DFT results

DFT-r2SCAN run on low-density amorphous InGaZnO4 (5.53 g/cm³), In atom (neighbours O at 2.07, 2.11, 2.12, 2.18 and 2.24 Å; H at 2.43 Å; nearest metal Zn at 3.05 Å; 2.43 Å from the defect) at interstitial H (charge 0; as H on metal; nearest metals Zn at 1.8 Å, In at 2.4 Å, Zn at 2.5 Å, In at 2.9 Å and Ga at 3.2 Å) (remark: a learned potential made the glass; this method's Ga and In couplings were 30 to 70% too small in two measured radicals; the isotropic part lacks core polarization; this form is never the stable one in HSE06) finished: ¹¹⁵In Fermi contact hyperfine coupling = -108 MHz, principal hyperfine parameter A_ii of ¹¹⁵In (smallest in magnitude) = -104 MHz, ¹¹⁵In hyperfine interaction along the principal axis of second-strongest coupling = -109 MHz, ¹¹⁵In A-tensor principal value (largest by absolute value) = -110 MHz